LDA (VWN) run on Cs2SnHgBr6 in R-3 finished: calculated bandgap energy = 0.18 eV
DFT (PBEsol) run on RuNiCuAl3 in P4mm finished: bulk modulus B0 = 168 GPa